{"formula": "Cs3Ac3PuS8", "sg": "R-3m", "xc": "r²SCAN+rVV10", "abs(m_spin) on Pu (SOC) [μ_B]": 3.82, "net spin magnetic moment including spin–orbit interaction [μB per formula unit]": 3.85}
{"formula": "CsFe2AuBr8", "sg": "C2/m", "xc": "r²SCAN+U+rVV10", "abs(m_spin) on Fe (SOC) [μ_B]": 3.85}
{"formula": "Fe2Ir", "sg": "C2/m", "xc": "r2SCAN", "abs(m_spin) on Ir (SOC) [μ_B]": 0.76, "net spin magnetic moment including spin–orbit interaction [μB per formula unit]": 6.67}
{"formula": "Ra2BiFeO6", "sg": "Fm-3m", "xc": "r²SCAN+U", "abs(m_spin) on Fe (SOC) [μ_B]": 3.93}
{"formula": "NiMn2Te3", "sg": "P21/m", "xc": "r²SCAN+rVV10", "abs(m_spin) on Ni (SOC) [μ_B]": 0.53, "abs(m_spin) on Mn (SOC) [μ_B]": 4.03}
{"formula": "Ni2PdNpO8", "sg": "Cmmm", "xc": "r²SCAN+U", "abs(m_spin) on Ni (SOC) [μ_B]": 1.51, "abs(m_spin) on Pd (SOC) [μ_B]": 0.17, "abs(m_spin) on Np (SOC) [μ_B]": 1.05, "net spin magnetic moment including spin–orbit interaction [μB per formula unit]": 5.00}
{"formula": "Sr2Ir2O7", "sg": "Fd-3m", "xc": "r2SCAN", "abs(m_spin) on Ir (SOC) [μ_B]": 0.00, "net spin magnetic moment including spin–orbit interaction [μB per formula unit]": 0.16}
{"formula": "PuAsOSe2", "sg": "Pccm", "xc": "r2SCAN", "abs(m_spin) on Pu (SOC) [μ_B]": 3.98, "net spin magnetic moment including spin–orbit interaction [μB per formula unit]": 4.44}
{"formula": "NaGdCoWO6", "sg": "P21", "xc": "r²SCAN+U", "abs(m_spin) on Gd (SOC) [μ_B]": 6.83, "abs(m_spin) on Co (SOC) [μ_B]": 2.61}
{"formula": "Rb2NpZrO6", "sg": "Fm-3m", "xc": "r2SCAN", "abs(m_spin) on Np (SOC) [μ_B]": 0.96}
{"formula": "Fe3Pt13", "sg": "Amm2", "xc": "r2SCAN", "abs(m_spin) on Fe (SOC) [μ_B]": 3.43, "net spin magnetic moment including spin–orbit interaction [μB per formula unit]": 14.17}
{"formula": "Mn4SbAs3", "sg": "P-6m2", "xc": "r2SCAN", "abs(m_spin) on Mn (SOC) [μ_B]": 3.78, "abs(m_spin) on Sb (SOC) [μ_B]": 0.17, "abs(m_spin) on As (SOC) [μ_B]": 0.17, "net spin magnetic moment including spin–orbit interaction [μB per formula unit]": 14.80}
{"formula": "Tl2AgVCl6", "sg": "C2/m", "xc": "r²SCAN+U+rVV10", "abs(m_spin) on V (SOC) [μ_B]": 1.76}
{"formula": "MnAlPa2O8", "sg": "C2/m", "xc": "r2SCAN", "abs(m_spin) on Mn (SOC) [μ_B]": 3.20}
{"formula": "La3Fe2Cr2CmO12", "sg": "Pmm2", "xc": "r²SCAN+U", "abs(m_spin) on Fe (SOC) [μ_B]": 3.90, "abs(m_spin) on Cr (SOC) [μ_B]": 2.34, "size of the spin moment μ_S per curium atom with spin-orbit interaction included [μ_B]": 6.35}
{"formula": "Gd2GaSbO7", "sg": "Imma", "xc": "r2SCAN", "abs(m_spin) on Gd (SOC) [μ_B]": 6.80}
{"formula": "Ca2CoIr3Ge4", "sg": "P-4m2", "xc": "r2SCAN", "abs(m_spin) on Co (SOC) [μ_B]": 0.71}
{"formula": "TaNb2Te4S2", "sg": "P3m1", "xc": "r²SCAN+rVV10", "abs(m_spin) on Ta (SOC) [μ_B]": 0.31, "abs(m_spin) on Nb (SOC) [μ_B]": 0.49, "net spin magnetic moment including spin–orbit interaction [μB per formula unit]": 0.65}
{"formula": "PbOsBr6", "sg": "C2/c", "xc": "r²SCAN+rVV10", "abs(m_spin) on Os (SOC) [μ_B]": 1.06}
{"formula": "K2PtNp3O12", "sg": "R-3m", "xc": "r2SCAN", "abs(m_spin) on Np (SOC) [μ_B]": 0.92, "net spin magnetic moment including spin–orbit interaction [μB per formula unit]": 0.95}
{"formula": "Cs3PbF6", "sg": "P21/c", "xc": "r2SCAN", "abs(m_spin) on Pb (SOC) [μ_B]": 0.18}
{"formula": "Cs2UI4Br2", "sg": "P-1", "xc": "r²SCAN+U", "abs(m_spin) on U (SOC) [μ_B]": 1.84, "net spin magnetic moment including spin–orbit interaction [μB per formula unit]": 1.90}
{"formula": "CoRh3Pt2", "sg": "C2/m", "xc": "r2SCAN", "abs(m_spin) on Co (SOC) [μ_B]": 2.28, "abs(m_spin) on Pt (SOC) [μ_B]": 0.20}
{"formula": "Hf2CoPdCu2Al2", "sg": "P-4m2", "xc": "r2SCAN", "abs(m_spin) on Co (SOC) [μ_B]": 1.46}